low-cristobalite SiO$_{2}$(101) (single-silanol coverage: 4.9 nm⁻²), band of the O-H stretch of hydrogen-bonded OH bonded to Si (one mode per cell) at the reacting site after the step O-MoOCl3* + H2O → O-MoOCl2(OH)* + HCl (earlier: MoOCl4 binds at O-H and loses Cl as HCl), 1.6 nm² surface cell | rev-vdW-DF2 (remark: the product may have lower forms) | mean internuclear distance r of the bonds taking part in the stretch: 0.987 Å
β-Si$_{3}$N$_{4}$(0001) with NH$_{2}$ and NH coverages of 6.0 and 6.0 nm⁻², band of the Ru-C stretch of CH bonded to two C and Ru (mixed with the skeletal bend at CH bonded to two C and Ru; one mode per cell) at the reacting site after the step Ru(chd)(CO)3 → Ru(chd)(CO)2* + CO (chd = 1,3-cyclohexadiene), 1.5 nm² surface cell | rev-vdW-DF2 (remark: the product may have lower forms) | mean internuclear distance r of the bonds taking part in the stretch: 2.164 Å
otherwise H-covered Si(110), band of the antisymmetric Ge-Cl stretch of Cl bonded to Ge (2 modes per cell) at the reacting site after the step GeCl4(g) → GeCl3* + Cl* (at two bonded surface atoms (bare Si and bare Si)), 1.3 nm² cell | r2SCAN+rVV10 (remark: the product may have lower forms) | mean internuclear distance r of the bonds taking part in the stretch: 2.162 Å | Cartesian IFC between the bonded atoms in the bond direction: 12.3 eV/Å²
hydroxylated m-HfO$_{2}$(-111) surface (OH coverage: 2.3 nm⁻² terminal, 2.3 nm⁻² bridging), band of the Si-O stretch of O bonded to Hf and Si (one mode per cell) at the reacting site after the step O-H* + SiMe3Cl → O-SiMe3* + HCl, 1.3 nm² surface cell | rev-vdW-DF2 (remark: the product may have lower forms) | mean internuclear distance r of the bonds taking part in the stretch: 1.654 Å
GaAs(110) with 1 ML OH atop surface Ga and 1 ML H atop surface As (one per site), band of the O-H stretch of OH bonded to Ga (the lower in wavenumber of 2 such; one mode per cell) at the reacting site after the step O-H* + SiMe3(NMe2) → O-SiMe3* + HNMe2, 1.4 nm² surface cell | GGA-PBEsol (remark: the product may have lower forms) | mean internuclear distance r of the bonds taking part in the stretch: 0.985 Å
bare Ir(111), band of the antisymmetric B-F stretch of F bonded to B (one mode per cell) at the reacting site before the step F* + BF2* → BF3 (earlier: BF3 dissociates at its bond to F), 1.0 nm² cell | rev-vdW-DF2 | mean internuclear distance r of the bonds taking part in the stretch: 1.334 Å
amorphous InGaZnO$_{4}$ with 6.9 OH/nm², band of the O-H stretch of hydrogen-bonded OH bonded to two Zn (one mode per cell) at the reacting site before the step O-H* + O-WF5* → (O)2WF4* + HF (earlier: WF6 binds at O-H and loses F as HF), 1.2 nm² surface cell | r2SCAN+rVV10 (remark: one small patch, and a learned potential made the glass) | mean internuclear distance r of the bonds taking part in the stretch: 0.967 Å | Cartesian IFC between the bonded atoms in the bond direction: 47.2 eV/Å² | H···F H-bond distance: 1.93 Å
Ru(0001), with a quarter layer of O in hcp hollows (2×2), band of the Ru-O stretch of O bonded to Mo and Ru (one mode per cell) at the reacting site after the step MoO2Cl2 → MoO2Cl* + Cl*, 1.0 nm² surface cell | rev-vdW-DF2 (remark: the product may have lower forms) | mean internuclear distance r of the bonds taking part in the stretch: 2.133 Å